{"compound": "a free-standing (100) film of 6 cation layers cut from brookite (Pbca) TiO2", "system": "indexed on a 9.2 × 5.4 × 5.1 Å cell, with 1 × (O replaced by NH) on each face per 28 Å² cell", "method": "r2SCAN+rVV10", "remark": "not checked against measurements", "surface stress along the cell's 5.12 Å edge (positive if tensile) [N/m]": -4.73, "surface stress perpendicular to the cell's 5.12 Å edge (positive if tensile) [N/m]": -1.23, "magnitude of the shear surface stress along the cell's 5.12 Å edge [N/m]": 0.06}